DFT results

r²SCAN run on tetragonal Sc₃Te (space group No. 123) finished: DOS at E_F = 0.89 per eV per atom
r²SCAN run on orthorhombic MgNi₂Ga₃ (space group No. 63) finished: DOS at E_F = 0.40 per eV per atom
r²SCAN run on Ti2Co (space group Fd-3m) finished: DOS at E_F = 0.93 per eV per atom
r²SCAN run on cubic ZrAu₂Zn (space group No. 225) finished: DOS at E_F = 0.38 per eV per atom
r²SCAN run on tetragonal Ca₃ScAg₄ (space group No. 123) finished: DOS at E_F = 0.85 per eV per atom
r²SCAN run on tetragonal La₃AgIn₂ (space group No. 123) finished: DOS at E_F = 0.69 per eV per atom
r²SCAN run on trigonal ZrNiPdAl (space group No. 164) finished: DOS at E_F = 0.63 per eV per atom
r²SCAN run on triclinic Mn₂MoSe₄ (space group No. 1) finished: DOS at E_F = 0.24 per eV per atom
r²SCAN+rVV10 run on hexagonal Nd₅Sb₃ (space group No. 193) finished: DOS at E_F = 0.84 per eV per atom
r²SCAN run on monoclinic HfTi₄Ta (space group No. 12) finished: DOS at E_F = 1.28 per eV per atom
r²SCAN run on tetragonal CaLaRu₂Ge₂ (space group No. 99) finished: DOS at E_F = 0.61 per eV per atom
r²SCAN run on tetragonal Mg₂NiIr₃Sn₄ (space group No. 115) finished: DOS at E_F = 0.40 per eV per atom
r²SCAN run on Au3InGa2 (space group P21/m) finished: DOS at E_F = 0.31 per eV per atom
r²SCAN run on SmMo6Se8 (space group R-3) finished: DOS at E_F = 0.53 per eV per atom
r²SCAN+U run on triclinic La₂CuRhO₆ (space group No. 2) finished: DOS at E_F = 0.14 per eV per atom
r²SCAN+rVV10 run on rhombohedral Y₂BiAs (space group No. 166) finished: DOS at E_F = 0.13 per eV per atom